According to DD-r2SCAN, a nearest-neighbor Cu_i–Mg_Al pair in α-Al2O3 (space group No. 167) (in its lowest form at each charge) (remark: not checked against measurements) has a transition level ε(+1/0) measured from the VBM of 4.63 eV, a pressure coefficient of the (+1/0) charge transition level with respect to the valence band edge of -1 meV/GPa and a ∂(E_CBM − ε(+1/0))/∂P of 51 meV/GPa.